[r²SCAN] HfSiC2 in P3m1: computed smallest direct gap = 1.077 eV
[mBJ] BaSi6N8 in Imm2: computed smallest direct gap = 4.826 eV